Compound	Symmetry	System	Theory	Result
VFeRuAl	F-43m	at 300 K	r2SCAN meta-GGA	frequency below which heat is carried (50%) 127 cm-1; frequency below which heat is carried (90%) 271 cm-1
Cs3BAs2	C2/c	for T = 300 K	r2SCAN+rVV10	lattice thermal conductivity within one 100 nm grain (a) 0.39 W/(m K); lattice thermal conductivity within one 100 nm grain (b) 0.29 W/(m K); lattice thermal conductivity within one 100 nm grain (c) 0.37 W/(m K)